{"formula": "wurtzite gallium nitride", "sg": "P6₃mc", "case": "interstitial F atom, charge 0, spin 1/2, about Cs symmetry, nucleus: Ga with 4 N at 1.88 to 1.95 Å, 1.88 Å from the atom with the most spin", "xc": "DD-PBE0 on HSE06 geometries", "remark": "this charge is never the stable one; the isotropic part lacks core polarization", "⁶⁹Ga isotropic hyperfine coupling [MHz]": -101, "dipolar hyperfine coupling T(⁶⁹Ga) (A∥ = A_iso + 2T) [MHz]": 2.32}